1. MgO (magnesium monoxide), (H_i + Va_Mg) complex, charge 0, spin 1/2, about C4v symmetry, nucleus: Mg with 6 O at 2.04 to 2.15 Å, 2.14 Å from the atom with the most spin, mean of 4 alike: HSE06 (remark: HSE06, which gave the structure, may spread the hole too far; the isotropic part lacks core polarization) ²⁵Mg Fermi contact term a_iso 2.12 MHz, anisotropic ²⁵Mg hyperfine coupling constant b (A∥ = a + 2b) -0.23 MHz
2. quartz (silicon(IV) oxide) (P3_221, no. 154), (H_i + Mg_Si) complex, charge 0, spin 1/2, about C1 symmetry, nucleus: Mg with 4 O at 1.80 to 1.99 Å, part of the defect, 1.89 Å from the atom with the most spin: PBEsol on HSE06 geometries (remark: the isotropic part lacks core polarization) ²⁵Mg Fermi contact term a_iso 3.44 MHz, anisotropic ²⁵Mg hyperfine coupling constant b (A∥ = a + 2b) 0.17 MHz